- tetragonal LaP2O4I (#123): DFT (r2SCAN) electronic density of states near the Fermi level (within about 0.2 eV) 0.264 states/eV per atom
- orthorhombic VWCu2 (#65): TPSS electronic density of states near the Fermi level (within about 0.2 eV) 1.064 states/eV per atom, ⟨v_F⟩ 3.531 10⁵ m/s
- VMg3Se4 (P-43m): mBEEF electronic density of states near the Fermi level (within about 0.2 eV) 0.803 states/eV per atom, spin polarization near the Fermi level 100 %, largest atomic spin magnetic moment 2.544 μ_B
- WRu2Ni (P4/mmm): WC electronic density of states near the Fermi level (within about 0.2 eV) 0.601 states/eV per atom, ⟨v_F⟩ 4.524 10⁵ m/s